Simulation summary

Q: What does revTPSS give for Hf3SnO8 in Amm2, No. 38?
A: The computed direct band gap is 2.996 eV.

Q: What does PBE give for Ni2Pt2GeSi3 in Pm, No. 6 (uniaxial strain ε = -0.8% along [010])?
A: The elastic strain energy is 0.255 meV atom⁻¹ and the uniaxial stress (tension positive) is -0.900 GPa.

Task: estimate the r2SCAN result for NaLi2Mn6O12 in P-3.
Answer: max. atomic spin moment ms 3.450 Bohr magnetons

Task: estimate the PBE result for Ga2BAsSb2 in Imm2, No. 44.
Answer: atomic volume 23.9 Å^3/atom

Q: What does PET-OMat-S+D3(BJ) (machine-learned potential) give for chalcopyrite CuInSe2 in I-42d, No. 122 (-1.5% (001) biaxial strain)?
A: The lowest Γ-point phonon frequency excluding acoustic modes (imaginary reported as negative) is 48.42 cm^-1.

Task: estimate the SCAN result for Ru2Co3Si10 in I4/mmm, No. 139.
Answer: electronic DOS in a window of about ±0.4 eV centered on the Fermi energy 0.367 states/eV per atom

Q: What does r2SCAN give for B33 TiNi (remark: doubtful)?
A: The electronic DOS in a window of about ±0.2 eV centered on the Fermi energy is 0.518 states/eV per atom.

Task: estimate the GW (G0W0@PBE) result for macedonite (PbTiO3).
Answer: computed direct band gap 3.794 eV

Q: What does AM05 give for Sc5InN6 in Cmmm, No. 65 (+1% (100) biaxial strain) (remark: doubtful: the gap is so narrow that the bands may be inverted)?
A: The hole effective mass (harmonic mean over directions) is 0.329 m0.

Q: What does rigid-ion Morse (force field) give for SnGeO4 in P21/c, No. 14 (ε_biax = +1.6% in the (001) plane, all other strains zero)?
A: The lowest Γ-point phonon frequency excluding acoustic modes (imaginary reported as negative) is 68.68 cm^-1.

Q: What does PBE give for NiAl in R-3m, No. 166 (+1.6% (0001) biaxial strain)?
A: The electronic DOS in a window of about ±0.2 eV centered on the Fermi energy is 0.403 states/eV per atom, the Fermi velocity averaged over the Fermi surface is 6.398 10⁵ m/s, the elastic strain energy is 5.224 meV atom⁻¹ and the average in-plane stress (σxx + σyy)/2 (tensile > 0) is 4.045 GPa.

Q: What does PET-OMat-S (machine-learned potential) give for NbBGe2 in P3m1, No. 156 (with the lattice vectors of VBGe2)?
A: The lowest Γ-point phonon frequency excluding acoustic modes (imaginary reported as negative) is 147.0 cm^-1.

Q: What does PBE give for cubic perovskite SrFeO3 in Pm-3m, No. 221?
A: The elastic constant C12 is 96.99 GPa, the elastic constant C44 is 104.7 GPa, the Poisson's ratio (Voigt–Reuss–Hill average) is 0.242, the polycrystalline P-wave velocity is 7.007 km s⁻¹, the aggregate shear-wave velocity VS is 4.090 km s⁻¹ and the Debye temperature ΘD from the average sound velocity is 599.7 K.

Q: What does PBE give for MnNiP in P-62m, No. 189 (+0.8% (0001) biaxial strain)?
A: The net magnetic moment μ is 0.79 μ_B/atom.

Task: estimate the MACE-MPA-0 (machine-learned potential) result for CaNd2FeO6 in R-3, No. 148.
Answer: atomic volume 13.4 Å^3/atom

Task: estimate the PBE+rVV10L result for Hf2Sn2S7Se in Cm, No. 8 (remark: doubtful: it includes the strain energy of another functional's geometry).
Answer: formation energy per atom -0.96 eV per atom